DFT results

CB electrons in Na3AgS2 (Ibam) was studied in HSE06 + SOC, where its absolute Seebeck coefficient S(T = 600 K) at doping level N = 1e+18 cm⁻³ equals -464 uV/K, its absolute Seebeck coefficient S(T = 600 K) at doping level N = 1e+19 cm⁻³ equals -270 uV/K and its absolute Seebeck coefficient S(T = 600 K) at doping level N = 1e+20 cm⁻³ equals -105 uV/K.
Within HSE06 + SOC, CB electrons in CdIn2SnAs4 (I-42m) is found to have an absolute Seebeck coefficient S(T = 600 K) at doping level N = 1e+18 cm⁻³ of -162 uV/K and an absolute Seebeck coefficient S(T = 600 K) at doping level N = 1e+19 cm⁻³ of -65 uV/K.
Within HSE06 + SOC, CB electrons in TlPd3O4 (Fm-3m) is found to have an absolute Seebeck coefficient S(T = 600 K) at doping level N = 1e+18 cm⁻³ of -523 uV/K, an absolute Seebeck coefficient S(T = 600 K) at doping level N = 1e+19 cm⁻³ of -328 uV/K, an absolute Seebeck coefficient S(T = 600 K) at doping level N = 1e+20 cm⁻³ of -150 uV/K and an absolute Seebeck coefficient S(T = 600 K) at doping level N = 1e+21 cm⁻³ of -42 uV/K.
Within r²SCAN + SOC, electrons in Dy(OH)2Cl (P21/m) is found to have an absolute Seebeck coefficient S(T = 600 K) at doping level N = 1e+18 cm⁻³ of -590 uV/K, an absolute Seebeck coefficient S(T = 600 K) at doping level N = 1e+19 cm⁻³ of -392 uV/K, an absolute Seebeck coefficient S(T = 600 K) at doping level N = 1e+20 cm⁻³ of -205 uV/K and an absolute Seebeck coefficient S(T = 600 K) at doping level N = 1e+21 cm⁻³ of -74 uV/K.
Holes in SrCu2O2 (I41/amd) was studied in r²SCAN + SOC, where its absolute Seebeck coefficient S(T = 600 K) at doping level N = 1e+18 cm⁻³ equals 749 uV/K, its absolute Seebeck coefficient S(T = 600 K) at doping level N = 1e+19 cm⁻³ equals 551 uV/K, its absolute Seebeck coefficient S(T = 600 K) at doping level N = 1e+20 cm⁻³ equals 354 uV/K and its absolute Seebeck coefficient S(T = 600 K) at doping level N = 1e+21 cm⁻³ equals 169 uV/K.
CB electrons in Ca2ScSbO6 (P21/c) was studied in HSE06 + SOC, where its absolute Seebeck coefficient S(T = 600 K) at doping level N = 1e+18 cm⁻³ equals -605 uV/K, its absolute Seebeck coefficient S(T = 600 K) at doping level N = 1e+19 cm⁻³ equals -409 uV/K, its absolute Seebeck coefficient S(T = 600 K) at doping level N = 1e+20 cm⁻³ equals -230 uV/K and its absolute Seebeck coefficient S(T = 600 K) at doping level N = 1e+21 cm⁻³ equals -96 uV/K.
Within HSE06 + SOC, CB electrons in CaMgP2Se6 (R3) is found to have an absolute Seebeck coefficient S(T = 600 K) at doping level N = 1e+18 cm⁻³ of -655 uV/K, an absolute Seebeck coefficient S(T = 600 K) at doping level N = 1e+19 cm⁻³ of -457 uV/K, an absolute Seebeck coefficient S(T = 600 K) at doping level N = 1e+20 cm⁻³ of -259 uV/K and an absolute Seebeck coefficient S(T = 600 K) at doping level N = 1e+21 cm⁻³ of -74 uV/K.
CB electrons in RbLuSe2 (R-3m) was studied in r²SCAN + SOC, where its absolute Seebeck coefficient S(T = 600 K) at doping level N = 1e+18 cm⁻³ equals -617 uV/K, its absolute Seebeck coefficient S(T = 600 K) at doping level N = 1e+19 cm⁻³ equals -419 uV/K, its absolute Seebeck coefficient S(T = 600 K) at doping level N = 1e+20 cm⁻³ equals -228 uV/K and its absolute Seebeck coefficient S(T = 600 K) at doping level N = 1e+21 cm⁻³ equals -79 uV/K.
Within HSE06 + SOC, CB electrons in alpha-BaB2O4 is found to have an absolute Seebeck coefficient S(T = 600 K) at doping level N = 1e+18 cm⁻³ of -520 uV/K, an absolute Seebeck coefficient S(T = 600 K) at doping level N = 1e+19 cm⁻³ of -324 uV/K and an absolute Seebeck coefficient S(T = 600 K) at doping level N = 1e+20 cm⁻³ of -144 uV/K.
Within HSE06 + SOC, holes in K2Si4O9 (P63/m) is found to have an absolute Seebeck coefficient S(T = 600 K) at doping level N = 1e+18 cm⁻³ of 763 uV/K, an absolute Seebeck coefficient S(T = 600 K) at doping level N = 1e+19 cm⁻³ of 565 uV/K, an absolute Seebeck coefficient S(T = 600 K) at doping level N = 1e+20 cm⁻³ of 367 uV/K and an absolute Seebeck coefficient S(T = 600 K) at doping level N = 1e+21 cm⁻³ of 173 uV/K.
Within HSE06 + SOC, CB electrons in Lu4Hf3O12 (P-1) is found to have an absolute Seebeck coefficient S(T = 600 K) at doping level N = 1e+18 cm⁻³ of -628 uV/K, an absolute Seebeck coefficient S(T = 600 K) at doping level N = 1e+19 cm⁻³ of -431 uV/K, an absolute Seebeck coefficient S(T = 600 K) at doping level N = 1e+20 cm⁻³ of -248 uV/K and an absolute Seebeck coefficient S(T = 600 K) at doping level N = 1e+21 cm⁻³ of -97 uV/K.
Within HSE06 + SOC, free holes in Tc2P3 (C2/m) is found to have an absolute Seebeck coefficient S(T = 600 K) at doping level N = 1e+18 cm⁻³ of 4 uV/K, an absolute Seebeck coefficient S(T = 600 K) at doping level N = 1e+19 cm⁻³ of 4 uV/K, an absolute Seebeck coefficient S(T = 600 K) at doping level N = 1e+20 cm⁻³ of 4 uV/K and an absolute Seebeck coefficient S(T = 600 K) at doping level N = 1e+21 cm⁻³ of 4 uV/K.
CB electrons in HgCdS2 (R3m) was studied in r²SCAN + SOC (remark: The undoped crystal's own electrons and holes change the coefficient by 10 μV/K or more up to 10¹⁸ per cm³ at 900 K, and the second set's often at heavier doping and lower temperature too. Those values hang on the gap, and on giving electrons and holes the same relaxation time. r2SCAN usually makes a gap too narrow. HSE06 gives these bands a gap of 1.11 eV), where its absolute Seebeck coefficient S(T = 600 K) at doping level N = 1e+18 cm⁻³ equals -264 uV/K and its absolute Seebeck coefficient S(T = 600 K) at doping level N = 1e+19 cm⁻³ equals -112 uV/K.
Free holes in CaSc2O4 (Cmcm) was studied in HSE06 + SOC, where its absolute Seebeck coefficient S(T = 600 K) at doping level N = 1e+18 cm⁻³ equals 721 uV/K, its absolute Seebeck coefficient S(T = 600 K) at doping level N = 1e+19 cm⁻³ equals 523 uV/K, its absolute Seebeck coefficient S(T = 600 K) at doping level N = 1e+20 cm⁻³ equals 326 uV/K and its absolute Seebeck coefficient S(T = 600 K) at doping level N = 1e+21 cm⁻³ equals 144 uV/K.
Within HSE06 + SOC, electrons in Ca3Cu2Zn2P4 (P-3m1) is found to have an absolute Seebeck coefficient S(T = 600 K) at doping level N = 1e+18 cm⁻³ of -587 uV/K, an absolute Seebeck coefficient S(T = 600 K) at doping level N = 1e+19 cm⁻³ of -459 uV/K, an absolute Seebeck coefficient S(T = 600 K) at doping level N = 1e+20 cm⁻³ of -269 uV/K and an absolute Seebeck coefficient S(T = 600 K) at doping level N = 1e+21 cm⁻³ of -114 uV/K.
Electrons in CuInTeS (R3m) was studied in r²SCAN + SOC (remark: The undoped crystal's own electrons and holes change the coefficient by 10 μV/K or more up to 10²⁰ per cm³ at 300 K, up to 10²¹ at 600 K and up to 10²¹ at 900 K, and the second set's often at heavier doping and lower temperature too. Those values hang on the overlap, and on giving electrons and holes the same relaxation time. r2SCAN can close a real gap. HSE06 gives these bands no gap), where its absolute Seebeck coefficient S(T = 600 K) at doping level N = 1e+18 cm⁻³ equals -30 uV/K, its absolute Seebeck coefficient S(T = 600 K) at doping level N = 1e+19 cm⁻³ equals -30 uV/K, its absolute Seebeck coefficient S(T = 600 K) at doping level N = 1e+20 cm⁻³ equals -33 uV/K and its absolute Seebeck coefficient S(T = 600 K) at doping level N = 1e+21 cm⁻³ equals -54 uV/K.
CB electrons in inverse perovskite Rb3AuO was studied in HSE06 + SOC, where its absolute Seebeck coefficient S(T = 600 K) at doping level N = 1e+18 cm⁻³ equals -569 uV/K, its absolute Seebeck coefficient S(T = 600 K) at doping level N = 1e+19 cm⁻³ equals -372 uV/K, its absolute Seebeck coefficient S(T = 600 K) at doping level N = 1e+20 cm⁻³ equals -186 uV/K and its absolute Seebeck coefficient S(T = 600 K) at doping level N = 1e+21 cm⁻³ equals -59 uV/K.
Within r²SCAN + SOC, free holes in Na2CS3 (C2/c) is found to have an absolute Seebeck coefficient S(T = 600 K) at doping level N = 1e+18 cm⁻³ of 715 uV/K, an absolute Seebeck coefficient S(T = 600 K) at doping level N = 1e+19 cm⁻³ of 517 uV/K, an absolute Seebeck coefficient S(T = 600 K) at doping level N = 1e+20 cm⁻³ of 319 uV/K and an absolute Seebeck coefficient S(T = 600 K) at doping level N = 1e+21 cm⁻³ of 123 uV/K.
Within r²SCAN + SOC, CB electrons in C8H10K4O13 (C2) (remark: The electrons are so heavy that they may hop rather than move in bands, which the calculation assumes) is found to have an absolute Seebeck coefficient S(T = 600 K) at doping level N = 1e+18 cm⁻³ of -757 uV/K, an absolute Seebeck coefficient S(T = 600 K) at doping level N = 1e+19 cm⁻³ of -558 uV/K, an absolute Seebeck coefficient S(T = 600 K) at doping level N = 1e+20 cm⁻³ of -360 uV/K and an absolute Seebeck coefficient S(T = 600 K) at doping level N = 1e+21 cm⁻³ of -161 uV/K.
Within HSE06 + SOC, free holes in C4H5ON2I (P-1) is found to have an absolute Seebeck coefficient S(T = 600 K) at doping level N = 1e+18 cm⁻³ of 719 uV/K, an absolute Seebeck coefficient S(T = 600 K) at doping level N = 1e+19 cm⁻³ of 521 uV/K, an absolute Seebeck coefficient S(T = 600 K) at doping level N = 1e+20 cm⁻³ of 323 uV/K and an absolute Seebeck coefficient S(T = 600 K) at doping level N = 1e+21 cm⁻³ of 131 uV/K.
Free holes in GaAl3O6 (P-1) was studied in HSE06 + SOC, where its absolute Seebeck coefficient S(T = 600 K) at doping level N = 1e+18 cm⁻³ equals 757 uV/K, its absolute Seebeck coefficient S(T = 600 K) at doping level N = 1e+19 cm⁻³ equals 558 uV/K, its absolute Seebeck coefficient S(T = 600 K) at doping level N = 1e+20 cm⁻³ equals 361 uV/K and its absolute Seebeck coefficient S(T = 600 K) at doping level N = 1e+21 cm⁻³ equals 171 uV/K.
CB electrons in CaTa2O3(PO4)2 (C2/c) was studied in r²SCAN + SOC, where its absolute Seebeck coefficient S(T = 600 K) at doping level N = 1e+18 cm⁻³ equals -738 uV/K, its absolute Seebeck coefficient S(T = 600 K) at doping level N = 1e+19 cm⁻³ equals -540 uV/K, its absolute Seebeck coefficient S(T = 600 K) at doping level N = 1e+20 cm⁻³ equals -342 uV/K and its absolute Seebeck coefficient S(T = 600 K) at doping level N = 1e+21 cm⁻³ equals -146 uV/K.
Within r²SCAN + SOC, free holes in Zn2InTaN4 (Pmn21) is found to have an absolute Seebeck coefficient S(T = 600 K) at doping level N = 1e+18 cm⁻³ of 673 uV/K, an absolute Seebeck coefficient S(T = 600 K) at doping level N = 1e+19 cm⁻³ of 476 uV/K, an absolute Seebeck coefficient S(T = 600 K) at doping level N = 1e+20 cm⁻³ of 286 uV/K and an absolute Seebeck coefficient S(T = 600 K) at doping level N = 1e+21 cm⁻³ of 134 uV/K.
Free holes in BaZn3ScGaO7 (P63mc) was studied in r²SCAN + SOC, where its absolute Seebeck coefficient S(T = 600 K) at doping level N = 1e+18 cm⁻³ equals 814 uV/K, its absolute Seebeck coefficient S(T = 600 K) at doping level N = 1e+19 cm⁻³ equals 615 uV/K, its absolute Seebeck coefficient S(T = 600 K) at doping level N = 1e+20 cm⁻³ equals 417 uV/K and its absolute Seebeck coefficient S(T = 600 K) at doping level N = 1e+21 cm⁻³ equals 219 uV/K.